[PBEsol on HSE06 geometries] 4H-SiC (space group P63mc), B on C's site next to Ge on Si's site, 4H polytype, charge 0, spin 1/2, on the hexagonal site of Si and the quasi-cubic site of C, about C1 symmetry, nucleus: Si with 4 C at 1.88 to 1.89 Å, 4.81 Å from the atom with the most spin: net spin within the atom's Voronoi cell = 0.011 electrons
[DFT-HSE06] baddeleyite-type HfO2, pair made of Hf-site La and Hf-site W, charge -2, spin 3/2, about C1 symmetry, nucleus: La with 7 O at 2.24 to 2.48 Å, part of the defect, 3.83 Å from the atom with the most spin: net spin within the atom's Voronoi cell = 0.010 electrons, net p-electron spin within the atom's projector augmented-wave sphere = 0.001 electrons, d-orbital spin population in the atom's PAW sphere = 0.006 electrons, f-orbital spin population in the atom's PAW sphere = 0.003 electrons